Calculated properties

We ran DD-PBE0 on HSE06 geometries on C on O's site next to Ga on Al's site in alpha-Al2O3 (R-3c) (charge -1, spin 1/2, about C1 symmetry, nucleus: O with 4 Al at 1.86 to 1.96 Å, 2.7 Å from the atom with the most spin, mean of 2 alike) and found that its a<sub>iso</sub>(¹⁷O) is -31.2 MHz, its uniaxial hyperfine constant b of the oxygen-17 nucleus (A∥ = a + 2b) is -5.88 MHz, its eQV_zz/h at the ¹⁷O nucleus is 2.33 MHz and its spin-up minus spin-down electron count in the atom's Voronoi cell is 0.040 electrons.

When MgCp2 adsorbed on bare hexagonal La2O3(0001) (coverage 0.83 per nm², intact) is calculated with r2SCAN+rVV10 (remark: partly dissociated, with a bond stretched by over 18%), the min. d(C–La), adsorbate C to surface La is 2.90 Å, the min. d(Mg–O), adsorbate Mg to surface O is 1.90 Å, the largest change in magnesium-carbon bond length on adsorption is 2.293 Å, the largest change in carbon-hydrogen bond length on adsorption is 0.014 Å and the maximum adsorption-induced C–C bond length change is -0.013 Å.

We ran DD-r2SCAN + one-dimensional multiphonon theory with HSE06 coupling on a gallium–vacancy defect pair (Ga<sub>As</sub>–V<sub>As</sub>) in zinc-blende GaAs (spin magnetic moments of 0 and 1 μB in charge states +1 and 0, respectively, metastable in charge state 0) (remark: depends on where the coupling is taken; such values missed their lab check badly, and real capture can be far faster) and found that its direct MPE hole capture cross section at 300 K (initial charge 0) is 1.1e-14 cm².

When O3 adsorbed on bare tetragonal SrTiO3(001), SrO-ended (coverage 0.83 per nm², intact) is calculated with r2SCAN+rVV10 (remark: the real surface's reconstruction is left out; at best metastable, as a reacted form is lower in r2SCAN+rVV10), the energy cost of deforming the surface to its adsorbed geometry is 1.10 eV, the adsorbate preparation energy is 0.36 eV, the E<sub>int</sub> between the deformed adsorbate and surface is -3.03 eV, the E<sub>c</sub>^nl contribution to E<sub>ads</sub> is -0.14 eV, the ΔZPE of adsorption is 0.02 eV and the highest-frequency harmonic mode of the adsorbate is 1054 cm⁻¹.

We ran B3LYP-D4/C-PCM on transition state 1 of the aqueous reaction in which water, aided by H<sub>3</sub>PO<sub>4</sub>, splits the Si–N bond of the Si nitride model cluster Si(NH<sub>2</sub>)<sub>3</sub>-NH<sub>2</sub> (3 further explicit waters, etchant at 1 mol/L, associative path; at this point: Si-O forms) and found that its imaginary frequency magnitude is 83 cm⁻¹ and its internuclear distance of the nascent Si–O bond is 2.531 Å.

When a hafnium-for-niobium substitution in NbAl<sub>3</sub> (I4/mmm, No. 139) is calculated with r²SCAN, the Bader charge on Hf is 0.47 e, the magnetic moment on the Hf atom is 0 Bohr magnetons, the relaxation volume ΔV<sub>rel</sub> is 4.8 Å^3 and the minimum Hf-Al distance is 2.74 Å.

We ran rev-vdW-DF2 on the surface reaction CH<sub>2</sub>CH(CH<sub>2</sub>)O_ads → CH<sub>2</sub>CH(CH)O_ads + H_ads on single-crystal Rh(100) (remark: this method missed its lab check) and found that its activation energy from the adsorbed reactant is 0.67 eV.

When a short-circuited W(110)/HfO<sub>2</sub>(001)/W(110) capacitor with a polar Pca2_1 film (8 cation planes thick, bcc W strained to fit the film, abrupt single-domain model, polarization counted from cubic fluorite, with 1/2 H added for each outermost cation at its top interface, polarized toward the top interface) is calculated with PBEsol with a finer k-mesh on r2SCAN+rVV10 geometries (remark: not checked against measurements; includes any change in the interface's reconstruction), the energy of hydrogenating the interface from its stoichiometric state, referenced to H<sub>2</sub> at 0 K, uncorrected is -0.71 eV per H added.

When the defect complex of Ga_Si with off-centre O_Ni in NiSi (Pnma, No. 62) (isostructural with MnP, 96 atomic sites per supercell) is calculated with r²SCAN (remark: not checked against measurements; may include binding to the vacancy beside O), the binding energy of the lowest-energy configuration found (positive = attractive) is 0.185 eV.

We ran r2SCAN + T-matrix and Boltzmann transport on a tin-for-antimony substitution in zinc-blende GaSb (F-43m, No. 216) ([defect] = 1×10²⁰ cm⁻³, q = -1, ignoring scattering from mobile carriers) (remark: this method missed its lab check on dopants that give free carriers) and found that its LTC at 300 K with the defect modelled solely by its mass difference ΔM is 36.2 W/(m·K).

We ran r2SCAN+rVV10 on a polar orthorhombic Hf<sub>0.5</sub>Zr<sub>0.5</sub>O<sub>2</sub>(111) thin film (space group Pca2_1) with rhodium (111) top and bottom electrodes shorted together (6 cation planes thick, ordered alloy, fcc Rh strained to fit the film, abrupt single-domain model, polarization counted from cubic fluorite, with 1/2 O added and 1/2 H added for each outermost cation at its top interface, polarized toward the top interface, at the interface that the polarization points toward) (remark: not checked against measurements) and found that its maximum O–cation rumpling at the film's termination (positive for O outward) is 1.85 Å.

We ran r²SCAN on an O atom (bonded to 1 In and 2 Ga; 2.75 Å from the defect) at an O vacancy holding one H (charge -1; as H on metal; the missing O was bonded to 2 In and 2 Ga; nearest metals Ga at 1.7 Å, Ga at 1.9 Å, In at 2.9 Å, In at 3.4 Å and In at 3.4 Å) in amorphous multicomponent oxide with In, Ga and Zn cations in a mole ratio of 3:2:1 (remark: not checked against measurements; a learned potential made the glass; it may ionize in a larger cell; metals trap two of the electrons, and in HSE06 such forms are almost never as stable as charge +1; includes a lasting rearrangement of the glass; without the cell's charged background, about 0.2 eV higher per unit of positive charge; with the core hole its sign may differ) and found that its O 1s BE shift (initial state only) vs. mean O BE of the defect-free film is 0.28 eV and its ΔE<sub>B</sub>(O 1s, initial state) with respect to the same site in the defect-free cell is 0.14 eV.

When the etch step (*Ge)SiI3 + I(g) → *Ge• + SiI4(g) (I• breaking the last Si-Ge back bond, from the Si side) on Ge(111):H with one H per top Ge (periodic surface cell, 1.25 nm² in area) is calculated with r2SCAN+rVV10 (remark: this method missed its lab check on barriers; a barrierless path may exist; its electronic state is in doubt; semilocal DFT tends to lower or remove radicals' barriers), the E<sub>a</sub>,rev (from the adsorbed products) is 0.85 eV.

When an interstitial sulfur atom in TiAl<sub>3</sub> (I4/mmm, No. 139) (most stable position, S coordination: 2 Ti + 4 Al) is calculated with r²SCAN (remark: rough, from a coarse k-mesh), the relaxation volume ΔV<sub>rel</sub> is 21.8 Å^3.

When a Ga atom (in CH4GaO; bonded to O and C, and to 2 O of the surface) of the adsorbed product of the step O-GaMe2* + H2O → O-GaMe(OH)* + CH4 (earlier: GaMe3 binds at O-H and loses Me as CH4) on hydroxylated bixbyite In2O3(111), with 3.4 bridging OH per nm² (coverage 0.56 per nm²) is calculated with r2SCAN ΔSCF on r2SCAN+rVV10 geometries (remark: its lab check passed, but had no case like this; its calibration, in a metal, may not carry over; the product may have lower forms), the binding energy E<sub>b</sub> of the gallium 2p3/2 level with respect to the vacuum level of the surface without adsorbates (calibrated to one measured line) is 1121.58 eV.

When the third transition state in the aqueous cleavage of the Hf-O bond of Hf(OH)3-OZr(OH)3 (a cluster model of doped or mixed HfO2) by H2O2 (keeping its O-O bond) (3 further explicit waters, etchant at 1 mol/L, a path on which the metal first binds the new group; at this point: H transfer) is calculated with ωB97M-V/SMD//B3LYP-D4, the Hf–O(leaving group) Wiberg bond index is 0.47, the IAO charge on the central Hf atom is 1.68 e and the net atomic charge of the leaving O from IAO population analysis is -0.83 e.

We ran HSE06 ΔSCF on r2SCAN+rVV10 geometries on a C atom (in C5H7O2; bonded to 3 H and C; one of 2 alike) of reacted acetylacetone (enol) (split into C5H7O2 (on Ga) and H (on N)) on bare (10-10) face of GaN (adsorption density 1.01 nm⁻²) (remark: not checked against measurements; other products may be lower) and found that its C 1s chemical shift relative to C bonded to 3 H and C in gas-phase Hacac, mean of 2 such atoms is -1.04 eV.

We ran HSE06 on W on Hf's site next to Y on Hf's site in HfZrO4 (Pc) (polar orthorhombic phase, Hf and Zr in alternate (001) planes, charge 0, spin 1/2, about C1 symmetry, nucleus: Zr with 7 O at 2.03 to 2.27 Å, 3.49 Å from the atom with the most spin) (remark: hardly checked against measurements for such a metal; the isotropic part is numerically unsure by about 3 MHz; the isotropic part lacks core polarization) and found that its isotropic component of the ⁹¹Zr hyperfine tensor is -8.00 MHz.

We ran r²SCAN on an O atom (bonded to 2 In and 1 Ga; 3.28 Å from the defect) at an O vacancy with one H 2.9 Å away (charge -1; as H on metal; the missing O was bonded to 3 In; the metals nearest to the vacant site are In at 1.9 Å, In at 1.9 Å, In at 2.0 Å, Zn at 2.9 Å and Ga at 3.5 Å) in amorphous InGaZnO4 (cooled at 3 K/ps) (remark: not checked against measurements; a learned potential made the glass; metals trap two of the electrons, and in HSE06 such forms are almost never as stable as charge +1; includes a lasting rearrangement of the glass; without the cell's charged background, about 0.2 eV higher per unit of positive charge; with the core hole its sign may differ) and found that its O 1s BE shift (initial state only) vs. mean O BE of the defect-free film is -0.15 eV and its ΔE<sub>B</sub>(O 1s, initial state) with respect to the same site in the defect-free cell is -0.05 eV.

When CO<sub>2</sub> adsorbed on the Si-terminated HfSi(210) surface (b < c < a) is calculated with rev-vdW-DF2, the ΔZPE of adsorption is 0.01 eV, the net adsorbate charge (Bader partitioning of the electron density) is -1.14 e, the ΔΦ (after minus before adsorption) at one adsorbate per 1.07 nm² is 0.49 eV and the harmonic ν<sub>max</sub> of the adsorbate is 1581 cm⁻¹.

When one B atom on free-standing monolayer h-BN with a 21.8° tilt boundary of pentagons and heptagons, with B-B bonds (relaxed defect with distinct sides, one designated upper) is calculated with HSE06-D3(BJ) on r2SCAN+rVV10 geometries (remark: r2SCAN+rVV10 missed the one such barrier measured; bonds of the sheet break open; the top is no saddle, but the path's highest minimum; only between two bound sites, not for getting free; leaving the opening costs more; changing places with one of the sheet's atoms may be far easier; partly strain, at r2SCAN+rVV10's lattice constant), the above-to-below crossing barrier from the landing site is 0.69 eV and the penetration barrier from the lower side, relative to the initially adsorbed state is 0.00 eV.

We ran r²SCAN on a Si vacancy near the HfSiO<sub>4</sub>/Si(001) interface (Si side of interface 1 (upper Si(001) face adjoining HfSiO<sub>4</sub>), depth 1.8 Å, site with 4 Si neighbors) (remark: one site in one model; a metastable level in HSE06; a nearby site is lower; a lower state of another sort isn't counted; the defect moves or rebonds away from this site; its rebonding leaves an atom further out short of a bond; not converged with the cell's size; the same calculation in HSE06 missed its lab check) and found that its -1/-2 trap level above the silicon valence band edge is 0.61 eV.

When AlSb (F-43m, No. 216) (under [100] uniaxial tensile stress) is calculated with PBEsol, the σ<sub>true</sub> at 15% tensile strain is 9.48 GPa, the σ<sub>true</sub> at 17.5% tensile strain is 11.0 GPa, the σ<sub>true</sub> at 20% tensile strain is 12.3 GPa, the σ<sub>true</sub> at 22.5% tensile strain is 13.3 GPa, the σ<sub>true</sub> at 25% tensile strain is 14.0 GPa and the σ<sub>true</sub> at 27.5% tensile strain is 14.3 GPa.

When a Ga atom (bonded to 4 O; 2.71 Å from the defect) at interstitial H (charge +1; as a hydroxyl; nearest metals Ga at 2.4 Å, Zn at 2.4 Å, Ga at 2.7 Å, Ga at 2.7 Å and Zn at 2.9 Å) in amorphous Ga-Zn oxide (Ga:Zn = 1:1) is calculated with r²SCAN (remark: not checked against measurements; a learned potential made the glass; includes a lasting rearrangement of the glass; without the cell's charged background, about 0.2 eV higher per unit of positive charge; with the core hole its sign may differ), the Ga 1s BE shift (initial state only) vs. mean Ga BE of the defect-free film is 0.05 eV and the ΔE<sub>B</sub>(Ga 1s, initial state) with respect to the same site in the defect-free cell is 0.12 eV.

When a beryllium–vacancy defect pair (Be<sub>In</sub>–V<sub>P</sub>) in zinc-blende InP (F-43m, No. 216) (charge state +2) is calculated with r²SCAN, the average net Bader charge of 3 phosphorus atoms at a distance of 5.6 Å from the defect centre is -0.81 e.

We ran r²SCAN on Ga-doped diamond (Fd-3m) with [Ga] = 1.4×10²¹ cm⁻³ (0.781 at.% on C sites) (non-SOC calculation, ordered array of neutral impurities, host at its undoped r2SCAN lattice constants) (remark: not checked against measurements; its carriers are neither clearly free nor bound) and found that its doping-induced conduction band edge shift (aligned at the host cores) is 0.045 eV, its remaining spectral weight at the bottom of the conduction band is 97 %, its Ga character of the CBM is 1.3 % and its conduction-band-edge spin splitting ΔE<sub>c</sub> (minority − majority) is 0.007 eV.

We ran HSE06-D3(BJ)//r2SCAN+rVV10 with a CCSD(T) cluster correction on the etch step (*O)SiF3 + CH3F(g) → *OCH3 + SiF4(g) (CH3F breaking the last Si-O back bond; once the site has reacted with 2 HF) on a-SiO<sub>2</sub> with 4.1 F atoms/nm² (initial coordination shell of the reacting Si: 3 F at 1.56, 1.57 and 1.57 Å plus 1 O at 1.60 Å, scissile bond 1.60 Å, supercell area 1.45 nm²) (remark: not checked against measurements; one patch of a glass that a learned potential made; one site of one small amorphous model; the surface is metastable, as it has a lower form) and found that its adsorption energy E<sub>ads</sub> before reaction (negative = exothermic) is -0.34 eV, its E<sub>rxn</sub> (non-interacting products minus non-interacting reactants) is -0.06 eV, its energy of the adsorbed products relative to the separated reactants is -0.04 eV and its desorption energy of the gas-phase product is -0.02 eV.

We ran PBEsol on the (42-61) twin grain boundary in WC-structure TaN (remark: not checked against measurements) and found that its work of separation is 3.80 J m-2.

When the reaction Ni(acac)2* → Ni(acac)* + acac* on Al/Ni-terminated NiAl(110) precovered with 21.9 Ni per nm² (1.64 nm² cell, acac: acetylacetonate) is calculated with harmonic transition-state theory on r2SCAN+rVV10//rev-vdW-DF2 (remark: the same calculation in rev-vdW-DF2 missed its lab check on clean surfaces' barriers; may include the slab's own magnetism; only an estimate, as no saddle converged; may be too fast, as any rise to the separated fragments isn't counted), the log10 of the reactive sticking coefficient at 300 °C is 0.0.

We ran CCSD(T)//ωB97X-D3(BJ) on the gas-phase dissociative ionization e⁻ + Mg(SiMe3)Cl → MgCl⁺ + SiMe3 + 2 e⁻ (remark: not checked against measurements) and found that its 0 K thermochemical limit for the reaction is 10.18 eV.

We ran r²SCAN on a boron–hafnium defect pair (B<sub>Al</sub>–Hf<sub>Al</sub>) in wurtzite AlN (charge state -1) (remark: such values missed their lab check; the ground state's spin is unsure) and found that its initial-state chemical shift of the nitrogen 1s binding energy for one atom 1.5 Å from the centre of the defect, referenced to the perfect lattice is -0.13 eV, its initial-state ΔE<sub>B</sub>(N 1s), defective minus perfect crystal, for a single atom 2.3 Å from the defect centre (lower signed value of 2 site types there) is -0.49 eV, its initial-state ΔE<sub>B</sub>(N 1s) w.r.t. perfect crystal (one atom at r = 2.3 Å from defect center, higher-valued of 2 site types at this r) is -0.20 eV, its initial-state ΔE<sub>B</sub>(N 1s), defective minus perfect crystal, for a single atom 2.4 Å from the defect centre (lower signed value of 2 site types there) is -0.35 eV, its initial-state ΔE<sub>B</sub>(N 1s) w.r.t. perfect crystal (one atom at r = 2.4 Å from defect center, higher-valued of 2 site types at this r) is -0.18 eV and its initial-state chemical shift of the nitrogen 1s binding energy for one atom 3.1 Å from the centre of the defect, referenced to the perfect lattice is -0.52 eV.

When an O atom (bonded to 1 Ga and 3 Zn; 2.46 Å from the defect) at interstitial H (charge -1; as H on metal; nearest metals Zn at 1.6 Å, Ga at 1.7 Å, Ga at 3.1 Å, Zn at 3.2 Å and Zn at 3.4 Å) in amorphous ternary oxide containing gallium and zinc in a mole ratio of 1 to 5 is calculated with LAK on r2SCAN geometries (remark: such values missed their lab check; a learned potential made the glass; usually not the lowest form at this charge), the C_Q(¹⁷O) is -2.12 MHz.